Computed values

An O atom (neighbours Ga at 1.86 Å (which has 5 O), Ga at 1.88 Å (4 O), Zn at 2.03 Å (5 O); 3.64 Å from the defect) at interstitial H (charge -1; as H on metal; nearest metals Zn at 1.6 Å, Zn at 1.8 Å, Ga at 3.1 Å, Ga at 3.2 Å and Zn at 3.3 Å) in Ga-Zn-O in the amorphous phase (Ga:Zn at. ratio 1:1) was studied in HSE06 ΔSCF on r²SCAN geometries (remark: not checked against measurements; a learned potential made the glass; usually not the lowest form at this charge; without the cell's charged background, about 0.2 eV higher per unit of positive charge), where its ΔBE(O 1s) relative to the O mean in the defect-free film equals -0.69 eV.
An O atom (neighbours Ga at 1.93 Å (which has 4 O), In at 2.11 Å (5 O), In at 2.21 Å (6 O), In at 2.24 Å (6 O)) in In-Ga-O in the amorphous phase (In:Ga at. ratio 3:1) (quenched, defect-free, sample ID 5) was studied in LAK ΔSCF on r²SCAN geometries (remark: not checked against measurements; a learned potential made the glass), where its ΔBE(O 1s) relative to the O mean in the defect-free film equals 0.76 eV.
Within r²SCAN ΔSCF on HSE06+D3(BJ) geometries, an O atom (bonded to 1 H at 0.96 Å and 2 Hf at 2.09 to 2.26 Å; bonded to the added H; 1.3 Å into the amorphous HfO2 from the interface) at interstitial H (charge +1; 0.5 Å into the amorphous HfO2 from the interface) in a stack of a-HfO2/1L-WS2 heterostructure (remark: atoms' shifts narrowly missed their lab check; one small model of the interface) is found to have an O 1s chemical shift from the average binding energy in the bulk-like region of the amorphous HfO2 in the absence of the defect of 1.65 eV.
Within HSE06 ΔSCF, an O atom (bonded to 4 Ga at 1.90 to 2.19 Å; 4.8 Å from the defect's centre; 3.5 Å into the β-Ga2O3 from the interface) at an O vacancy (charge +2; 3.1 Å into the β-Ga2O3 from the interface) in a stack of amorphous Al2O3 on (-201) β-Ga2O3 (remark: atoms' shifts narrowly missed their lab check; one small model of the interface; the glass has partly ordered) is found to have an O 1s core-level shift relative to the same atom in the defect-free structure of 0.61 eV.